With r2SCAN+rVV10, we obtain for TlGa₃I₈ (#12) an electrons per atom (filled shells, I 5p) of 5.2 and a band centre from the valence band top (filled shells, I 5p) of -1.90 eV.